Calculated properties

## PbSn2Sr3Ba3Ge3 [C2, monoclinic]
r²SCAN+rVV10+SOC results
remark: doubtful: it includes the strain energy of another functional's geometry
energy of mixing from BaSrSnGe and BaSrPbGe in the Amm2 structure: 0.188 meV/atom